Calculated properties

[DFT (r2SCAN)] TmCuS2 (P3m1): volumetric mass density = 6.29 g/cm³, formation energy ΔEcp relative to the most competing phases = -17 meV per atom
[DFT (r2SCAN)] BaCuSb (P63/mmc): volumetric mass density = 6.11 g/cm³, formation energy ΔEcp relative to the most competing phases = -26 meV per atom, energy of cohesion = 3.67 eV atom⁻¹, electronic density of states at the Fermi level N(EF) = 0.05 per eV per atom
[r2SCAN+rVV10] Zr2Sn2S7 (R-3m): volumetric mass density = 4.23 g/cm³, formation energy ΔEcp relative to the most competing phases = 52 meV per atom, energy of cohesion = 4.85 eV atom⁻¹, electronic density of states at the Fermi level N(EF) = 0.22 per eV per atom
[DFT (r2SCAN)] GdPt2B2C (I4/mmm): volumetric mass density = 12.42 g/cm³, formation energy ΔEcp relative to the most competing phases = 37 meV per atom, energy of cohesion = 6.59 eV atom⁻¹, electronic density of states at the Fermi level N(EF) = 0.35 per eV per atom
[DFT (r2SCAN)] calcium pyroantimonate (Imma): volumetric mass density = 5.17 g/cm³, formation energy ΔEcp relative to the most competing phases = -81 meV per atom, energy of cohesion = 5.01 eV atom⁻¹
[r2SCAN+D4] B2SeS (C2/m): volumetric mass density = 3.64 g/cm³, formation energy ΔEcp relative to the most competing phases = 14 meV per atom
[r2SCAN+rVV10] KNO2 (Imm2): volumetric mass density = 1.98 g/cm³, formation energy ΔEcp relative to the most competing phases = 34 meV per atom, energy of cohesion = 3.87 eV atom⁻¹ [experimental value: KNO2 (phase not stated): density = 1.915 g/cm³ (given as specific gravity)]
[DFT (r2SCAN)] CsCl-type ScCu: volumetric mass density = 5.32 g/cm³, formation energy ΔEcp relative to the most competing phases = -36 meV per atom, energy of cohesion = 4.23 eV atom⁻¹, electronic density of states at the Fermi level N(EF) = 0.62 per eV per atom
[DFT (r2SCAN)] Cu2Ge5Se12 (I-4): volumetric mass density = 4.84 g/cm³, formation energy ΔEcp relative to the most competing phases = 41 meV per atom, energy of cohesion = 3.29 eV atom⁻¹, electronic density of states at the Fermi level N(EF) = 0.21 per eV per atom
[DFT (r2SCAN)] LaTcSi (P4/nmm): volumetric mass density = 6.68 g/cm³, energy of cohesion = 5.58 eV atom⁻¹, electronic density of states at the Fermi level N(EF) = 0.536 per eV per atom
[r2SCAN+rVV10] AgCuBr2 (I-42d): volumetric mass density = 5.39 g/cm³, formation energy ΔEcp relative to the most competing phases = 62 meV per atom, energy of cohesion = 2.90 eV atom⁻¹
[r2SCAN+rVV10] BaScSn (I4/mmm): volumetric mass density = 4.91 g/cm³, formation energy ΔEcp relative to the most competing phases = 50 meV per atom, energy of cohesion = 4.00 eV atom⁻¹, electronic density of states at the Fermi level N(EF) = 0.10 per eV per atom